r²SCAN+rVV10 run on orthorhombic InAs (indium(III) arsenide) (Pnnm, No. 58) finished: net magnetic moment μ = 0.0 μ_B/atom